With RPBE//r2SCAN+rVV10, we obtain for the reaction O(surface) + H2S(g) → S(surface) + H2O(g) on initially bare α-Al2O3(0001), after replacing 5.1 O per nm² by S (in-plane supercell area: 1.37 nm2) (remark: not checked against measurements; a rebuilt layer, which a real surface needn't reach) an integral reaction energy at this coverage, averaged from zero coverage of 0.32 eV and a mean differential reaction energy over the coverage step from 2.9 per nm² to this coverage of 0.60 eV. Calculations on the Mn-Si pair (Mn on Cu's site and Si on Cu's site) in Cu in Fm-3m (108-site cell, d_pair = 2.60 Å, site-to-site distance 2.53 Å, 4 host neighbors in common) with r2SCAN yield a nearest Si–Cu separation of 2.46 Å and a Si off-site displacement of 0.06 Å. Calculations on a C atom (in C5HF6O2, which has no bond to the surface; bonded to O and 2 C; one of 2 alike) of reacted hexafluoroacetylacetone (enol) (split into C5HF6O2 (with no bond to the surface) and H (on O)) on GaN(0001), with OH on three in four of the top Ga atoms and H2O on the rest (coverage 0.95 per nm²) with HSE06 ΔSCF on r2SCAN+rVV10 geometries (remark: not checked against measurements; the slab has an unscreened polarization field; the surface is metastable, as it has a lower form; other products may be lower; less sure, as electrons probably drifted into a level that the hole pulls down) yield a core-level C 1s binding-energy shift (relative to C bonded to O and 2 C in gaseous Hhfac, a mean over 2 such atoms) of -2.17 eV. Calculations on a Si vacancy with added H near the interface of SiO2 on Si0.75Ge0.25(001) strained to Si (within Si0.75Ge0.25, 3.5 Å from interface no. 1) with TASK (remark: one site in one model; a nearby site is lower; the defect moves or rebonds away from this site; the same calculation in HSE06 missed its lab check) yield an ε(0/-1) − E_VBM, Si0.75Ge0.25 of 0.15 eV. Calculations on MoO2(acac)2 adsorbed on Mo(321) (acac: acetylacetonate) with RPBE//rev-vdW-DF2 (remark: the same calculation in rev-vdW-DF2 missed its lab check on binding energies; some starts fell apart, so it may be short-lived) yield a free energy of adsorption with harmonic vibrational contributions at 200 °C and 10 Pa of -1.92 eV, a free energy of adsorption with harmonic vibrational contributions at 300 °C and 10 Pa of -1.55 eV and a free energy of adsorption with harmonic vibrational contributions at 400 °C and 10 Pa of -1.19 eV. With rev-vdW-DF2, we obtain for the band of the antisymmetric C-H stretch of CH3 bonded to C (7 modes per cell) at the reacting site after the step Hf(NEtMe)4 → Hf(NEtMe)3* + NEtMe* on Ge(100)-p(2×2) (clean, buckled dimers) (slab model with a cell area of 1.3 nm²) (remark: the product may have lower forms) an intensity-weighted mean harmonic frequency of 3005 cm-1. With ωB97X-D3(BJ), we obtain for an intermediate of the gas-phase protolysis WH2Cp2 + PH3 → WH2(PH2)Cp + CpH (singlet, W–C not yet broken, W–P already formed, no other reacting bond present) an interatomic distance R(W-C) for the bond cleaved during the reaction of 2.31 Å, a W-C MBO (bond broken on reaction) of 2.24, an interatomic distance R(H-P) for the bond cleaved during the reaction of 2.41 Å, a H-P MBO (bond broken on reaction) of 0.06, a separation of the tungsten and phosphorus atoms between which the reaction forms a bond of 2.47 Å and a Mayer bond order (MBO) of the W–P bond created during the reaction of 1.14. Calculations on the reaction Rh(Me-amd)(CO)2* → Rh(CO)2* + Me-amd* on Rh(111) precovered with 23.5 B per nm² (1.57 nm² cell, Me-amd: N,N'-dimethylacetamidinate) with harmonic transition-state theory on RPBE//rev-vdW-DF2 (remark: the surface itself rearranges; an adsorbed state may be short-lived; the layer has a lower arrangement that the search missed; the search may have missed a lower arrangement of the layer; DFT didn't follow the whole path; may be too fast, as any rise to the separated fragments isn't counted) yield a log10 k_fwd (s⁻¹) at 200 °C of 13.0, a log10 k_fwd (s⁻¹) at 300 °C of 13.1 and a log10 k_fwd (s⁻¹) at 400 °C of 13.1.